Calculated properties

PW91 run on ZrSnSe4, neutral Sn vacancy in a sheet, 36-atom cell finished: electron affinity = 5.77 eV
BLYP run on ordered Sc0.5Al0.5N [R-3m, rhombohedral], (11-20) surface plane, 9.1-Å-thick slab finished: electron affinity = 2.37 eV
PBE+D3(BJ) run on Sb2Se2Te [R3m, rhombohedral], free-standing 2D crystal, 1L nanosheet (remark: doubtful) finished: electron affinity = 4.15 eV
PBE run on ordered CdS0.6Te0.4 [I-4m2, tetragonal], (100) surface plane, 6.6-Å-thick slab finished: electron affinity = 4.12 eV
PBEsol run on A-type Y2O3, (11-20) surface plane, 5.5-Å-thick slab finished: electron affinity = 1.64 eV; vs experiment: Y2O3 (Ia-3): electron affinity = 1.84 eV
PBE run on Sb2SeTe2, free-standing 2D crystal (remark: doubtful) finished: electron affinity = 4.34 eV
PBE+D3(BJ) run on GaInNAs [P3m1, trigonal], (11-20) surface plane, 3.8-Å-thick slab finished: electron affinity = 3.63 eV
r2SCAN run on ordered Zn0.5Cd0.5O, (110)-cut slab, ~9 Å thick ({100} of the parent cubic lattice) finished: electron affinity = 4.51 eV
r2SCAN+D3(BJ)-ATM run on Zn3SnMg2S3Se3 [P31m, trigonal], (10-10) surface plane, 18.1-Å-thick slab finished: electron affinity = 3.33 eV
r2SCAN+D3(BJ) run on CuI (copper iodide) [P4/nmm, tetragonal], free-standing 2D crystal, 1L nanosheet finished: electron affinity = 2.26 eV; vs experiment: CuI (F-43m): electron affinity = 3 eV
r2SCAN+D3(BJ) run on ilmenite SnCdO3, (11-20) surface plane, 5.5-Å-thick slab finished: electron affinity = 5.04 eV
PBE run on InAlS3 (indium aluminum sulfide) [R-3, rhombohedral], (10-10) surface plane, 3.7-Å-thick slab finished: electron affinity = 4.41 eV